Calculated properties

Within WC, Na2InGaTe4 (I-4) is found to have a calculated VBM–CBM gap of 1.3 eV.
Within rev-vdW-DF2, KRhSe2 (R3m) (-1.5% biaxial strain in the (0001) plane) is found to have a wavenumber of the lowest-lying optical phonon at the Brillouin zone centre (negative if imaginary) of 103.4 cm^-1.